{"formula": "AlB2N3", "sg": "I-4m2", "case": "under biaxial strain of +1.5% in the (110) plane", "xc": "r2SCAN", "unit-cell parameter a [Å]": 2.718, "lattice constant c [Å]": 12.07, "density [g/cm³]": 3.376, "average distance from each atom to its closest neighbor [Å]": 1.659, "minimum distance from N to its nearest neighbors [Å]": 1.623, "maximum distance from N to its first-shell neighbors [Å]": 1.630}
{"formula": "La3AuS6", "sg": "P-1", "case": "-3.6% biaxial strain in the (001) plane", "xc": "HSE06", "unit-cell parameter a [Å]": 4.399, "lattice parameter b [Å]": 6.603, "lattice constant c [Å]": 8.911, "density [g/cm³]": 5.306, "average distance from each atom to its closest neighbor [Å]": 2.579, "minimum distance from S to its nearest neighbors [Å]": 2.347}
{"formula": "AuSnSb2", "sg": "Cmmm", "xc": "PBEsol", "unit-cell parameter a [Å]": 5.883, "lattice parameter b [Å]": 8.251, "lattice constant c [Å]": 4.156, "density [g/cm³]": 9.206, "average distance from each atom to its closest neighbor [Å]": 2.811, "minimum distance from Au to its nearest neighbors [Å]": 2.767}
{"formula": "4H-ZnS", "case": "-2.4% axial strain in the [11-20] direction", "xc": "r2SCAN", "unit-cell parameter a [Å]": 3.813, "lattice constant c [Å]": 12.52, "density [g/cm³]": 4.177, "average distance from each atom to its closest neighbor [Å]": 2.322, "minimum distance from S to its nearest neighbors [Å]": 2.321, "maximum distance from S to its first-shell neighbors [Å]": 2.334, "lab value": "unstrained ZnS (4H, P63mc): a = 3.82, c = 12.48 Å; unstrained ZnS (phase not stated): density 4.08 g/cm³"}
{"formula": "HOF", "sg": "P212121", "case": "pressurized to 4 GPa", "xc": "HSE06+D3", "unit-cell parameter a [Å]": 3.868, "lattice parameter b [Å]": 4.669, "density [g/cm³]": 2.408, "average distance from each atom to its closest neighbor [Å]": 1.134, "minimum distance from O to its nearest neighbors [Å]": 0.994, "maximum distance from O to its first-shell neighbors [Å]": 0.994}
{"formula": "cubic perovskite MgTiO3", "xc": "r2SCAN", "unit-cell parameter a [Å]": 3.807, "density [g/cm³]": 3.617, "average distance from each atom to its closest neighbor [Å]": 2.061, "average distance d_avg from Mg to the 12 nearest atoms [Å]": 2.692, "lab value": "MgTiO3 (geikielite, ilmenite type, R-3): density 3.896 g/cm³ (299 K, X-ray diffraction)"}
{"formula": "VSeBr", "sg": "P21/m", "xc": "rVV10", "unit-cell parameter a [Å]": 6.113, "lattice parameter b [Å]": 3.686, "lattice constant c [Å]": 6.255, "density [g/cm³]": 4.944, "average distance from each atom to its closest neighbor [Å]": 2.518, "average distance d_avg from Br to the 3 nearest atoms [Å]": 2.702}
{"formula": "AuCu5", "sg": "P4/mmm", "xc": "PBEsol", "unit-cell parameter a [Å]": 2.678, "lattice constant c [Å]": 10.34, "density [g/cm³]": 11.52, "average distance from each atom to its closest neighbor [Å]": 2.520}